We ran HSEsol on a (001) slab of RhSb [Pnma] (d_slab = 6.3 Å) (remark: doubtful: it includes the strain energy of another functional's geometry) and found that its surface energy per unit area is 1.19 J m⁻².
We ran GGA-PBEsol on a neutral yttrium vacancy defect (Vac_Y) (site 4 of 4) in Y8CoIn3 [P6_3mc] (supercell size: 24 atoms, reference: pure elements) and found that its ΔE_f is 2.21 eV.
We ran GGA-PBEsol on a (11-20) slab of InAlPSb [P3m1] (d_slab = 6.3 Å) and found that its ionisation energy is 5.08 eV.
When a boron-for-phosphorus substitution (B_P) in MgNiP [P6_3/mmc] (1 of 8 replaced) is calculated with r²SCAN, the a-axis length is 3.693 Å, the cell length c is 7.378 Å, the ⟨d⟩ from the doped site to its 3 NNs is 1.983 Å and the change in average atomic volume is -2.175 %.
We ran HSE06 on Ru2AgCuNi2 [Pm] and found that its electronic density of states near the Fermi level (within about 0.4 eV) is 0.379 states/eV per atom, its electron spin polarization in an energy window around E_F is -36.42 % and its largest local magnetic moment (spin contribution) is 1.927 μB.
When a neutral Na-on-Sc antisite defect in Cs2NaScH6 [Fm-3m] (cell size N_atoms = 40) is calculated with r²SCAN, the net μ_spin per cell is 2 μB and the largest local magnetic moment (spin contribution) is 0.266 μB.
When a (100) slab of Mn2CoAl2B2 [Cmmm] (d_slab = 7.1 Å) is calculated with HSE12s, the electronic density of states near the Fermi level (within about 0.2 eV) is 0.249 states/eV per atom, the electron spin polarization in an energy window around E_F is 1.93 % and the largest local magnetic moment (spin contribution) is 3.911 μB.
We ran HSE06 on GaAlNAs [P2221] and found that its electronic density of states near the Fermi level (within about 0.4 eV) is 0.116 states/eV per atom.
When Ag substituting for Sn (site 1 of 2) in SnS2 [R-3m] (1 in 12) is calculated with rVV10, the ΔE_sub is 2.46 eV.
We ran PET-OMAD-S (machine-learned potential) on Ta6Nb5 [C2/m] (remark: without LO-TO splitting) and found that its highest optical phonon frequency at Γ is 190 cm^-1.
We ran GGA-PBEsol on a (010) slab of VWGeSi3 [Amm2] (d_slab = 9.0 Å) and found that its average distance from each atom to its closest neighbor is 2.526 Å, its film thickness t from the outermost nuclear positions is 7.309 Å and its min. internuclear distance is 2.487 Å.
We ran HISS on a (11-20) slab of BeCdSSe [P3m1] (d_slab = 5.7 Å) (remark: doubtful: it includes the strain energy of another functional's geometry) and found that its surface energy per unit area is 0.13 J m⁻².
When a neutral Ti-on-Sc antisite in ScTiMn4 [F-43m] (24-atom cell, from the pure elements) is calculated with r²SCAN+rVV10 (remark: doubtful), the ΔE_f is -0.57 eV.
We ran HISS on a (10-10) slab of MgRh3In2 [P-3m1] (d_slab = 7.7 Å) (remark: doubtful) and found that its WF is 4.30 eV.
When a (010) slab of Al2AsSb [Pmc2_1] (d_slab = 7.2 Å) is calculated with HISS, the calculated bandgap is 1.55 eV.
We ran GGA-PBEsol on a tin-for-arsenic substitution (Sn_As) in gallium arsenide [P4_2/mnm] (1 of 16 replaced) and found that its ΔE_sub is 1.47 eV.
We ran SevenNet-0 (machine-learned potential) on TaPt5 [C2/m] and found that its cell volume per atom is 16.0 Å³ per atom.
When an arsenic-for-tellurium substitution (As_Te) (site 2 of 2) in Ge7S3Se2Te2 [P1] (1 of 4 replaced) is calculated with GGA-PBEsol, the a-axis length is 3.872 Å, the lattice parameter b is 8.761 Å, the cell length c is 10.01 Å, the ⟨d⟩ from the doped site to its 6 NNs is 2.713 Å and the change in average atomic volume is -2.977 %.
When a (101) slab of D1a WNi4 (d_slab = 6.0 Å) is calculated with HISS (remark: doubtful: it includes the strain energy of another functional's geometry), the surface energy per unit area is 3.19 J m⁻².
When MgSc3Ir2 [P4/mmm] is calculated with GGA-PBEsol (remark: without LO-TO splitting), the highest optical phonon frequency at Γ is 317 cm^-1.
We ran WC on a (100) slab of LaAu2GaSi [P4/nmm] (d_slab = 10.8 Å) (remark: doubtful: it includes the strain energy of another functional's geometry) and found that its surface energy per unit area is 1.24 J m⁻².
We ran GGA-PBEsol on a (0001) slab of IrCu2 [P-3m1] (d_slab = 18.8 Å) and found that its WF is 5.30 eV.
When a boron-for-silicon substitution (B_Si) (site 4 of 8) in GeSi2 [Pm] (1 of 16 replaced) is calculated with AM05 (remark: doubtful: it includes the strain energy of another functional's geometry), the ΔE_sub is 0.89 eV.
We ran GGA-PBEsol on a (010) slab of Sc5SbSe4 [Immm] (d_slab = 9.7 Å) and found that its surface energy per unit area is 0.96 J m⁻².
When a neutral antimony vacancy defect (Vac_Sb) in La6SnSb [P4/mmm] (32 atoms per supercell) is calculated with HSE03, the electronic density of states near the Fermi level (within about 0.4 eV) is 1.077 states/eV per atom.
We ran HSE06 on a thin film exposing the (10-10) face of Fe3Ga (thickness ≈ 13 Å, Co substituted for the outermost Fe) (remark: doubtful) and found that its WF is 4.76 eV.
We ran HSE12 on a (010) slab of CaPb2Te3 [Immm] (d_slab = 12.8 Å) and found that its calculated min. direct gap is 2.059 eV.
When Sc2SbSe [Pnma] is calculated with GGA-PBEsol, the E_form is -1.36 eV/atom.
We ran LDA on a neutral tin vacancy defect (Vac_Sn) (site 4 of 4) in MgCdSn4O6 [Cm] (supercell size: 36 atoms, reference: pure elements) (remark: doubtful: it includes the strain energy of another functional's geometry) and found that its ΔE_f is 2.58 eV.
We ran r²SCAN on a (001) slab of KNaZnSe2 [C2/c] (d_slab = 8.1 Å) and found that its conduction band minimum below the vacuum level is 2.35 eV.
We ran HSE06 on a (110) slab of potassium hexabromoosmate [C2/m] (d_slab = 11.7 Å) and found that its average distance from each atom to its closest neighbor is 2.683 Å, its film thickness t from the outermost nuclear positions is 9.049 Å and its min. internuclear distance is 2.454 Å.
We ran PBEsol+DMFT on Zr2TiNbN4 [P4mm] and found that its largest long-lived d-shell local moment in the paramagnetic state is 0.104 μB and its maximum equal-time d-shell moment is 1.606 μB.